r²SCAN0 predicts that ScGe2SbTe5 [P3m1, No. 156] (at 3 GPa) (remark: doubtful) has a calculated smallest direct gap of 0.966 eV.
DD-PBE0 predicts that ScAgHfS4 [Imma, No. 74] has a calculated smallest direct gap of 1.341 eV.
M05-2X gives InAl5PAs5 [P3m1] a calculated smallest direct gap of 4.092 eV.
LAK predicts that BaNiF6 [R-3m, No. 166] has a calculated smallest direct gap of 2.272 eV.